DFT results

| Crystal | Space group | Case | Method | Remark | Energy difference ΔE with respect to the C2/m arrangement having 67% dissimilar-atom pairs [meV/atom] |
|---|---|---|---|---|---|
| monoclinic vanadium tantalum niobium carbide (VTaNbC3) | No. 12 | C2/m site ordering, fraction of unlike pairs = 56% | r2SCAN+rVV10 | doubtful: it includes the strain energy of another functional's geometry | 0.645 |
| monoclinic zirconium titanium tin sulfide (Zr2TiSnS8) | No. 12 | C2/m site ordering, fraction of unlike pairs = 33% | PET-OMat-S+D3(BJ) (machine-learned potential) | - | -21.07 |
| monoclinic sodium silver aluminum oxide (Na2AgAl3O6) | No. 15 | - | AM05 | doubtful: it includes the strain energy of another functional's geometry | -7.463 |
| Zr2SnPtS8 | C2/c | - | r2SCAN+SOC | doubtful: it includes the strain energy of another functional's geometry | -6.050 |
| Li3SbNi2O6 | C2/m | C2/m order with 56% unlike pairs | SCAN | doubtful: it includes the strain energy of another functional's geometry | 45.35 |